Calculated properties

formula	space group	functional	remark	magnetic moment [μB per atom]
cubic potassium cadmium trifluoride	Pm-3m, No. 221	r²SCAN	-	0.00
Ge1 Mn2 O6 Tc1	R3, No. 146	r2SCAN+U	-	0.70
Ba3Zn2S5	P21/m	r²SCAN	-	0.00
RbCuCoF7	Imma	r2SCAN+U	-	0.20
Sr3Cd2Zn4Ga6	I4/mmm	r²SCAN	-	0.00
F6 K1 Na1 Zr1	P4/nmm, No. 129	r²SCAN	-	0.00
ReC (rhenium monocarbide)	P-6m2, No. 187	r²SCAN	-	0.00
B5 Gd2 Pt12	P1, No. 1	r²SCAN	the magnetic order is undecided	0.00
CoSbS	Pbca	r²SCAN	-	0.00
ordered K0.5Na0.5VN2	Pmma, No. 51	r2SCAN+rVV10	-	0.00
Ag1 Al2 Si1 Sr1	I4mm, No. 107	GGA-PBE	-	0.00
As1 Cu1 Li2	P6_3/mmc, No. 194	r²SCAN	-	0.00